DFT results

r²SCAN run on Ti4ZnInN2 (P-6m2) finished: plasma frequency = 2.45 eV, rms Fermi velocity = 2.43 ×10⁵ m/s, resistivity times mean free path = 22.4 ×10⁻¹⁶ Ω m², lowest plasma frequency = 1.99 eV, highest plasma frequency = 2.65 eV, resistivity times mean free path along best axis = 19.9 ×10⁻¹⁶ Ω m²
r²SCAN run on ordered In0.4Ga0.6 (R-3m) finished: plasma frequency = 9.40 eV, rms Fermi velocity = 14.5 ×10⁵ m/s, resistivity times mean free path = 8.30 ×10⁻¹⁶ Ω m², lowest plasma frequency = 8.15 eV, highest plasma frequency = 9.97 eV, resistivity times mean free path along best axis = 7.33 ×10⁻¹⁶ Ω m²
r²SCAN run on Cu2Al (P-3m1) finished: plasma frequency = 7.98 eV, rms Fermi velocity = 11.7 ×10⁵ m/s, resistivity times mean free path = 9.24 ×10⁻¹⁶ Ω m², lowest plasma frequency = 7.29 eV, highest plasma frequency = 8.30 eV, resistivity times mean free path along best axis = 8.63 ×10⁻¹⁶ Ω m²
r²SCAN run on Au4Pd7Sc (P-1) finished: plasma frequency = 4.65 eV, rms Fermi velocity = 6.47 ×10⁵ m/s, resistivity times mean free path = 15.6 ×10⁻¹⁶ Ω m², lowest plasma frequency = 3.85 eV, highest plasma frequency = 5.38 eV, resistivity times mean free path along best axis = 12.1 ×10⁻¹⁶ Ω m²
r²SCAN run on GaCuYLa (F-43m) finished: plasma frequency = 2.13 eV, rms Fermi velocity = 2.43 ×10⁵ m/s, resistivity times mean free path = 33.8 ×10⁻¹⁶ Ω m²
r²SCAN run on SrVRuAs2 (I-4m2) finished: plasma frequency = 2.21 eV, rms Fermi velocity = 3.39 ×10⁵ m/s, resistivity times mean free path = 36.0 ×10⁻¹⁶ Ω m², lowest plasma frequency = 1.28 eV, highest plasma frequency = 2.56 eV, resistivity times mean free path along best axis = 27.5 ×10⁻¹⁶ Ω m²
r2SCAN+rVV10 run on GaSrBa2 (Cmcm) finished: plasma frequency = 1.85 eV, rms Fermi velocity = 3.09 ×10⁵ m/s, resistivity times mean free path = 47.5 ×10⁻¹⁶ Ω m², lowest plasma frequency = 0.74 eV, highest plasma frequency = 2.88 eV, resistivity times mean free path along best axis = 21.2 ×10⁻¹⁶ Ω m²
r²SCAN run on Ga2Ba (Imma) finished: plasma frequency = 2.25 eV, rms Fermi velocity = 5.54 ×10⁵ m/s, resistivity times mean free path = 56.6 ×10⁻¹⁶ Ω m², lowest plasma frequency = 1.86 eV, highest plasma frequency = 2.62 eV, resistivity times mean free path along best axis = 43.0 ×10⁻¹⁶ Ω m²
r²SCAN run on TaPt2Zn (P4/mmm) finished: plasma frequency = 5.89 eV, rms Fermi velocity = 7.97 ×10⁵ m/s, resistivity times mean free path = 11.9 ×10⁻¹⁶ Ω m², lowest plasma frequency = 5.75 eV, highest plasma frequency = 6.15 eV, resistivity times mean free path along best axis = 11.8 ×10⁻¹⁶ Ω m²
r²SCAN run on LaSiAs3 (Pbca) finished: plasma frequency = 3.91 eV, rms Fermi velocity = 7.61 ×10⁵ m/s, resistivity times mean free path = 30.4 ×10⁻¹⁶ Ω m², lowest plasma frequency = 0.71 eV, highest plasma frequency = 4.78 eV, resistivity times mean free path along best axis = 20.6 ×10⁻¹⁶ Ω m²
r²SCAN run on La3Ni4Zn4 (Immm) finished: plasma frequency = 3.55 eV, rms Fermi velocity = 3.97 ×10⁵ m/s, resistivity times mean free path = 16.3 ×10⁻¹⁶ Ω m², lowest plasma frequency = 2.56 eV, highest plasma frequency = 4.32 eV, resistivity times mean free path along best axis = 11.5 ×10⁻¹⁶ Ω m²
r²SCAN run on Ga2Ti5As (Amm2) finished: plasma frequency = 1.98 eV, rms Fermi velocity = 1.97 ×10⁵ m/s, resistivity times mean free path = 27.8 ×10⁻¹⁶ Ω m², lowest plasma frequency = 1.31 eV, highest plasma frequency = 2.67 eV, resistivity times mean free path along best axis = 18.1 ×10⁻¹⁶ Ω m²
r2SCAN+rVV10 run on PuNp2Cs2Te6 (C2/m) finished: plasma frequency = 0.25 eV, rms Fermi velocity = 1.29 ×10⁵ m/s, lowest plasma frequency = 0.03 eV, highest plasma frequency = 0.31 eV, resistivity times mean free path along best axis = 716 ×10⁻¹⁶ Ω m², spin polarisation of current = 100 %
r²SCAN run on In3AuYb3Ge2 (P-62m) finished: plasma frequency = 2.15 eV, rms Fermi velocity = 3.23 ×10⁵ m/s, resistivity times mean free path = 36.7 ×10⁻¹⁶ Ω m², lowest plasma frequency = 1.97 eV, highest plasma frequency = 2.23 eV, resistivity times mean free path along best axis = 35.2 ×10⁻¹⁶ Ω m²
r²SCAN run on WTi2 (I4/mmm) finished: plasma frequency = 4.94 eV, rms Fermi velocity = 3.70 ×10⁵ m/s, resistivity times mean free path = 7.87 ×10⁻¹⁶ Ω m², lowest plasma frequency = 3.53 eV, highest plasma frequency = 5.51 eV, resistivity times mean free path along best axis = 6.35 ×10⁻¹⁶ Ω m²
r²SCAN run on PdRuYGe2 (I-4m2) finished: plasma frequency = 3.90 eV, rms Fermi velocity = 4.54 ×10⁵ m/s, resistivity times mean free path = 16.9 ×10⁻¹⁶ Ω m², lowest plasma frequency = 3.32 eV, highest plasma frequency = 4.85 eV, resistivity times mean free path along best axis = 12.1 ×10⁻¹⁶ Ω m²
r²SCAN run on AlPd5Hf (P4/mmm) finished: plasma frequency = 4.19 eV, rms Fermi velocity = 7.80 ×10⁵ m/s, resistivity times mean free path = 22.6 ×10⁻¹⁶ Ω m², lowest plasma frequency = 3.66 eV, highest plasma frequency = 4.43 eV, resistivity times mean free path along best axis = 20.4 ×10⁻¹⁶ Ω m²
r²SCAN run on PtPdGe2 (P-3m1) finished: plasma frequency = 6.97 eV, rms Fermi velocity = 8.26 ×10⁵ m/s, resistivity times mean free path = 9.11 ×10⁻¹⁶ Ω m², lowest plasma frequency = 5.53 eV, highest plasma frequency = 7.59 eV, resistivity times mean free path along best axis = 7.73 ×10⁻¹⁶ Ω m²
r²SCAN run on SrNiAl3 (Pnma) finished: plasma frequency = 3.40 eV, rms Fermi velocity = 4.71 ×10⁵ m/s, resistivity times mean free path = 21.6 ×10⁻¹⁶ Ω m², lowest plasma frequency = 2.79 eV, highest plasma frequency = 4.34 eV, resistivity times mean free path along best axis = 14.2 ×10⁻¹⁶ Ω m²
r2SCAN+rVV10 run on BaTe3 (Pmm2) finished: plasma frequency = 3.02 eV, rms Fermi velocity = 8.32 ×10⁵ m/s, resistivity times mean free path = 50.2 ×10⁻¹⁶ Ω m², lowest plasma frequency = 0.25 eV, highest plasma frequency = 3.97 eV, resistivity times mean free path along best axis = 31.1 ×10⁻¹⁶ Ω m²
r²SCAN run on Au3PdLa (P21/m) finished: plasma frequency = 3.30 eV, rms Fermi velocity = 4.90 ×10⁵ m/s, resistivity times mean free path = 23.5 ×10⁻¹⁶ Ω m², lowest plasma frequency = 3.09 eV, highest plasma frequency = 3.47 eV, resistivity times mean free path along best axis = 21.0 ×10⁻¹⁶ Ω m²
r²SCAN run on Al4RuLaSi2 (P4/mmm) finished: plasma frequency = 3.57 eV, rms Fermi velocity = 5.03 ×10⁵ m/s, resistivity times mean free path = 21.2 ×10⁻¹⁶ Ω m², lowest plasma frequency = 2.75 eV, highest plasma frequency = 3.92 eV, resistivity times mean free path along best axis = 18.3 ×10⁻¹⁶ Ω m²
r²SCAN run on AlAg2Sc8 (C2/m) finished: plasma frequency = 1.70 eV, rms Fermi velocity = 1.39 ×10⁵ m/s, resistivity times mean free path = 25.7 ×10⁻¹⁶ Ω m², lowest plasma frequency = 1.46 eV, highest plasma frequency = 1.99 eV, resistivity times mean free path along best axis = 18.6 ×10⁻¹⁶ Ω m²
r²SCAN run on Ga3Zn5Mg2 (Ibam) finished: plasma frequency = 6.61 eV, rms Fermi velocity = 10.9 ×10⁵ m/s, resistivity times mean free path = 12.9 ×10⁻¹⁶ Ω m², lowest plasma frequency = 4.57 eV, highest plasma frequency = 7.67 eV, resistivity times mean free path along best axis = 9.87 ×10⁻¹⁶ Ω m²
r²SCAN run on In3Mg6Ba2 (P-62m) finished: plasma frequency = 3.18 eV, rms Fermi velocity = 4.35 ×10⁵ m/s, resistivity times mean free path = 22.6 ×10⁻¹⁶ Ω m², lowest plasma frequency = 2.34 eV, highest plasma frequency = 4.41 eV, resistivity times mean free path along best axis = 12.1 ×10⁻¹⁶ Ω m²
r²SCAN run on FePd6Au5 (Cmmm) finished: plasma frequency = 4.84 eV, rms Fermi velocity = 5.90 ×10⁵ m/s, resistivity times mean free path = 15.0 ×10⁻¹⁶ Ω m², lowest plasma frequency = 4.53 eV, highest plasma frequency = 5.01 eV, resistivity times mean free path along best axis = 13.4 ×10⁻¹⁶ Ω m²
r²SCAN run on Zn2Pd2Y (I4/mmm) finished: plasma frequency = 5.69 eV, rms Fermi velocity = 7.18 ×10⁵ m/s, resistivity times mean free path = 11.7 ×10⁻¹⁶ Ω m², lowest plasma frequency = 5.23 eV, highest plasma frequency = 5.91 eV, resistivity times mean free path along best axis = 10.8 ×10⁻¹⁶ Ω m²
r2SCAN+rVV10 run on ordered SrSnAs0.5P0.5 (P4mm) finished: plasma frequency = 4.08 eV, rms Fermi velocity = 8.07 ×10⁵ m/s, resistivity times mean free path = 26.8 ×10⁻¹⁶ Ω m², lowest plasma frequency = 1.89 eV, highest plasma frequency = 4.82 eV, resistivity times mean free path along best axis = 20.3 ×10⁻¹⁶ Ω m²
r²SCAN run on Zr2CrNa3S6 (C2/m) finished: plasma frequency = 1.90 eV, rms Fermi velocity = 3.26 ×10⁵ m/s, resistivity times mean free path = 45.7 ×10⁻¹⁶ Ω m², lowest plasma frequency = 0.82 eV, highest plasma frequency = 2.34 eV, resistivity times mean free path along best axis = 30.5 ×10⁻¹⁶ Ω m²
r²SCAN run on PdY2As2 (P63mc) finished: plasma frequency = 1.37 eV, rms Fermi velocity = 3.40 ×10⁵ m/s, resistivity times mean free path = 106 ×10⁻¹⁶ Ω m², lowest plasma frequency = 1.04 eV, highest plasma frequency = 1.50 eV, resistivity times mean free path along best axis = 100 ×10⁻¹⁶ Ω m²
r²SCAN run on HfRh6As4 (P-6m2) finished: plasma frequency = 2.60 eV, rms Fermi velocity = 2.89 ×10⁵ m/s, resistivity times mean free path = 22.7 ×10⁻¹⁶ Ω m², lowest plasma frequency = 2.26 eV, highest plasma frequency = 3.18 eV, resistivity times mean free path along best axis = 15.3 ×10⁻¹⁶ Ω m²
r²SCAN run on Zn6Ni6Sc (Immm) finished: plasma frequency = 4.02 eV, rms Fermi velocity = 4.11 ×10⁵ m/s, resistivity times mean free path = 13.6 ×10⁻¹⁶ Ω m², lowest plasma frequency = 2.94 eV, highest plasma frequency = 5.41 eV, resistivity times mean free path along best axis = 8.20 ×10⁻¹⁶ Ω m²